Computed values

Crystal; Space group; System; Functional; Remark; Result
RbAu4In6; P-6m2; r2SCAN structure; HSE06 + Boltzmann transport with a constant relaxation time; the same calculation in r2SCAN missed its lab check on Hall coefficients for a constant mean free path; "ordinary Hall coefficient R_0 at 295 K in a weak field parallel to a (negative for electron-like carriers) 1.49 ×10⁻¹⁰ m³/C; normal Hall coefficient at 295 K in a weak magnetic field parallel to c (negative for n-type conduction) 6.44 ×10⁻¹⁰ m³/C; orientation-averaged normal Hall coefficient at 295 K (low field, negative for n-type conduction) 3.14 ×10⁻¹⁰ m³/C"
HfPdGa; P-62c; r2SCAN structure; r2SCAN + Boltzmann transport with a constant mean free path; "this method missed its lab check; so anisotropic that a polycrystal's value can lie far from the mean"; "ordinary Hall coefficient R_0 at 295 K in a weak field parallel to a (negative for electron-like carriers) -3.68 ×10⁻¹⁰ m³/C; normal Hall coefficient at 295 K in a weak magnetic field parallel to c (negative for n-type conduction) -21.5 ×10⁻¹⁰ m³/C; orientation-averaged normal Hall coefficient at 295 K (low field, negative for n-type conduction) -9.62 ×10⁻¹⁰ m³/C"
MgGa2; No. 194; r2SCAN structure; r2SCAN + Boltzmann transport with a constant mean free path; this method missed its lab check; "ordinary Hall coefficient R_0 at 295 K in a weak field parallel to a (negative for electron-like carriers) -5.12 ×10⁻¹⁰ m³/C; normal Hall coefficient at 295 K in a weak magnetic field parallel to c (negative for n-type conduction) -3.42 ×10⁻¹⁰ m³/C; orientation-averaged normal Hall coefficient at 295 K (low field, negative for n-type conduction) -4.55 ×10⁻¹⁰ m³/C"
ditungsten nitride; No. 141; r2SCAN structure; HSE06 + Boltzmann transport with a constant mean free path; "the same calculation in r2SCAN missed its lab check; the lattice has imaginary phonons at 295 K in one or more functionals"; "ordinary Hall coefficient R_0 at 295 K in a weak field parallel to a (negative for electron-like carriers) -2.25 ×10⁻¹⁰ m³/C; normal Hall coefficient at 295 K in a weak magnetic field parallel to c (negative for n-type conduction) -1.34 ×10⁻¹⁰ m³/C; orientation-averaged normal Hall coefficient at 295 K (low field, negative for n-type conduction) -1.95 ×10⁻¹⁰ m³/C"
Bi2Nb3S6; No. 193; r2SCAN structure; LAK + Boltzmann transport with a constant relaxation time; the same calculation in r2SCAN missed its lab check on Hall coefficients for a constant mean free path; "ordinary Hall coefficient R_0 at 295 K in a weak field parallel to a (negative for electron-like carriers) 10.3 ×10⁻¹⁰ m³/C; normal Hall coefficient at 295 K in a weak magnetic field parallel to c (negative for n-type conduction) 39.4 ×10⁻¹⁰ m³/C; orientation-averaged normal Hall coefficient at 295 K (low field, negative for n-type conduction) 20.0 ×10⁻¹⁰ m³/C"
magnesium; No. 139; r2SCAN structure; PBEsol + Boltzmann transport with a constant relaxation time; "the same calculation in r2SCAN missed its lab check on Hall coefficients for a constant mean free path; in the main functional it relaxed into a higher symmetry; the lattice has imaginary phonons at 295 K in one or more functionals"; "ordinary Hall coefficient R_0 at 295 K in a weak field parallel to a (negative for electron-like carriers) -0.627 ×10⁻¹⁰ m³/C; normal Hall coefficient at 295 K in a weak magnetic field parallel to c (negative for n-type conduction) -0.628 ×10⁻¹⁰ m³/C; orientation-averaged normal Hall coefficient at 295 K (low field, negative for n-type conduction) -0.627 ×10⁻¹⁰ m³/C"
L12 TiPt3; No. 221; r2SCAN structure; r2SCAN + spin-orbit coupling + Boltzmann transport with a constant relaxation time; "the same calculation in r2SCAN missed its lab check on Hall coefficients for a constant mean free path; the mean Hall coefficient's sign depends on the scattering that is assumed; may not be converged"; weak-field ordinary Hall coefficient at 295 K 6.33 ×10⁻¹⁰ m³/C
Nb3S4; No. 176; r2SCAN structure; r2SCAN + spin-orbit coupling + Boltzmann transport with a constant relaxation time; "the same calculation in r2SCAN missed its lab check on Hall coefficients for a constant mean free path; the mean Hall coefficient's sign depends on the scattering that is assumed; so anisotropic that a polycrystal's value can lie far from the mean"; "ordinary Hall coefficient R_0 at 295 K in a weak field parallel to a (negative for electron-like carriers) -9.56 ×10⁻¹⁰ m³/C; normal Hall coefficient at 295 K in a weak magnetic field parallel to c (negative for n-type conduction) 7.08 ×10⁻¹⁰ m³/C; orientation-averaged normal Hall coefficient at 295 K (low field, negative for n-type conduction) -4.01 ×10⁻¹⁰ m³/C"
Heusler Ni2ZrIn; Fm-3m; r2SCAN structure; HSE06 + Boltzmann transport with a constant mean free path; "the same calculation in r2SCAN missed its lab check; the mean Hall coefficient's sign depends on the scattering that is assumed"; weak-field ordinary Hall coefficient at 295 K 0.218 ×10⁻¹⁰ m³/C
LiCaSi2; No. 62; r2SCAN structure, axes b < a < c; r2SCAN + Boltzmann transport with a constant relaxation time; "this method missed its lab check on Hall coefficients for a constant mean free path; so anisotropic that a polycrystal's value can lie far from the mean"; "ordinary Hall coefficient R_0 at 295 K in a weak field parallel to a (negative for electron-like carriers) 5.20 ×10⁻¹⁰ m³/C; weak-field ordinary Hall coefficient at 295 K with the magnetic field along the b axis 19.9 ×10⁻¹⁰ m³/C; normal Hall coefficient at 295 K in a weak magnetic field parallel to c (negative for n-type conduction) 4.45 ×10⁻¹⁰ m³/C; orientation-averaged normal Hall coefficient at 295 K (low field, negative for n-type conduction) 9.84 ×10⁻¹⁰ m³/C"
YNi12B6; No. 166; r2SCAN structure; r2SCAN + Boltzmann transport with a constant relaxation time; this method missed its lab check on Hall coefficients for a constant mean free path; "ordinary Hall coefficient R_0 at 295 K in a weak field parallel to a (negative for electron-like carriers) -0.846 ×10⁻¹⁰ m³/C; normal Hall coefficient at 295 K in a weak magnetic field parallel to c (negative for n-type conduction) 1.47 ×10⁻¹⁰ m³/C; orientation-averaged normal Hall coefficient at 295 K (low field, negative for n-type conduction) -0.076 ×10⁻¹⁰ m³/C"
Nb7P4; C2/m; r2SCAN structure, axes b < c < a; HSE06 + Boltzmann transport with a constant mean free path; the same calculation in r2SCAN missed its lab check; orientation-averaged normal Hall coefficient at 295 K (low field, negative for n-type conduction) -2.93 ×10⁻¹⁰ m³/C